Task: estimate the r2SCAN+rVV10 result for a zb-Al0.75Sc0.25N supercell whose cation sublattice is 4.17% magnesium and whose anion sublattice is 4.17% oxygen (relaxed lattice parameters and positions (zero stress), one Al34Sc12Mg2N46O2 SQS, no configurational averaging).
Answer: average Bader charge of Al 2.48 e, average Bader charge of Sc 1.87 e, average Bader charge of Mg 1.69 e, average Bader charge of N -2.33 e and average Bader charge of O -1.59 e